First-principles data

Within B3LYP, B1 barium sulfide (uniaxial strain ∥ [110]: -1%) is found to have a calculated energy gap of 3.57 eV. Experiment gives unstrained BaS (rock salt, Fm-3m) a band gap of 3.78 eV (indirect).

Within r2SCAN, GeSiO4 (space group #4) (under 4 GPa) (remark: doubtful) is found to have a reciprocal of the direction-averaged inverse hole effective mass of 3.107 m₀.

Sn2LaKO6 (space group #225) was studied in PBE (remark: doubtful), where its B_0 equals 148 GPa.

Within LDA, Ge2Mn2O5 (space group #164) is found to have a density of states N(E) averaged over approximately E_F ± 0.2 eV of 0.461 states/eV per atom, a spin polarisation near the Fermi level of -68.20 % and a largest local magnetic moment (spin contribution) of 2.636 μ_B.

Within GLLB-SC, a sheet of GeS (germanium monosulfide) (biaxially strained in plane by +2.4%) is found to have a m_e* of 0.56 m₀.

Within GLLB-SC, Ti2N2O (space group #36) ((010)-plane biaxial strain: -0.75%) is found to have a m_e* of 1.00 m₀.

Within WC, Li3Ti (space group #221) is found to have a density of states N(E) averaged over approximately E_F ± 0.2 eV of 1.722 states/eV per atom and a mean Fermi speed of 1.245 10⁵ m/s.

Within PBE, V3AlO6 (space group #146) is found to have a mean atomic volume of 9.9 Å^3/atom.

InAl2BSb4 (space group P3m1) was studied in PET-MAD-S 1.6 (machine-learned potential), where its mean atomic volume equals 27.9 Å^3/atom.

WTa3C4 (space group #15) was studied in RPBE, where its density of states N(E) averaged over approximately E_F ± 0.4 eV equals 0.317 states/eV per atom.

defect chalcopyrite cadmium gallium selenide ((110)-plane biaxial strain: -0.75%) was studied in r2SCAN, where its calculated lowest direct bandgap equals 1.928 eV. In the lab, unstrained CdGa2Se4 (I-4) shows a smallest direct gap of 2.43 eV (direct, optical absorption).

Within PW91, Ni2SiAl (space group P4/mmm) (on the lattice of Ni2GaAl) is found to have a calculated energy gap of 0.00 eV.